1. CsNaTe (space group P4/nmm), Te monovacancy (V_Te): DD-RSH-CAM (remark: further charges may be stable) transition level above valence band (+2/+1) 1.65 eV, transition level below conduction band (+2/+1) 2.17 eV, transition level above valence band (+1/0) 2.63 eV, transition level below conduction band (+1/0) 1.19 eV
2. BiAlO₄(010) surface (space group Cmmm), O-terminated, with BiAlO₂ beneath: r2SCAN tensile surface stress averaged over directions 2.4 N/m
3. Cd₄BeSe₅(132) surface (space group I4̄), Se-terminated, with Cd₄BeSe₃ beneath, from the bulk band edges: r2SCAN+rVV10 ionization potential 6.05 eV
4. SrCaCu₂As₂(101̄1) surface (space group P3̄m1), terminated by a half-occupied layer of Ca, with Cu beneath, from the bulk band edges: HSE06 ionization potential 2.41 eV
5. Cs₂PaF₇(001) surface (space group C2/c), F-terminated, with F and Cs beneath, from the bulk band edges: HSE06 electron affinity 3.01 eV
6. CaCuF₄(101) surface (space group I4/mcm), F-terminated, with Cu beneath, from the bulk band edges: r2SCAN electron affinity 5.14 eV
7. Sr₅P₈ (space group C2/m), Sr vacancy migration, ion charge: 2, path: the easiest: r2SCAN+rVV10 on a learned potential's paths migration barrier 1.54 eV
8. ZnBe2S3 (space group Fdd2), S on Zn's site: r2SCAN with HSE06 band edges transition level above valence band (+2/+1) 0.30 eV, transition level below conduction band (+2/+1) 3.80 eV, transition level above valence band (+1/0) 1.00 eV, transition level below conduction band (+1/0) 3.10 eV, transition level above valence band (0/-1) 2.32 eV, transition level below conduction band (0/-1) 1.78 eV
9. orthorhombic PtSi (space group Pnma), dilute In dopant: r2SCAN (remark: it replaces Si; with a chemical potential of -0.44 eV for the replaced atom) heat of solution from its element -0.23 eV
10. AgCuAl₂Te₄ (space group I4̄2m), substitutional F on the Te site (F_Te): r2SCAN+rVV10 with HSE06 band edges emission width at 300 K (hole capture at charge 0) 0.30 eV
11. NbIrS4 (space group Pmn21): r2SCAN+rVV10 layer thickness between outermost nuclei 3.30 Å, layer strain when freed 0.0 %, layer spacing in the crystal 5.90 Å, shortest contact between layers 3.48 Å
12. Nb₄FeSi(101) surface (space group P4/mcc), terminated by 2 Nb, with FeSi beneath: r2SCAN surface energy 2.46 J/m²